DFT results

At the r²SCAN level, Ga diffusion along the Σ5 (210)[001] symmetric tilt grain boundary in fcc Cu (remark: this method missed its lab check; may depend on the cell's width) shows a diffusion barrier of the Ga interstitial or interstitialcy along [1-20] of 0.97 eV.